Calculated properties

## Cd3Hg3S2Te4 (Pm, no. 6)
DFT (r2SCAN) results
calculated band gap: 0.0 eV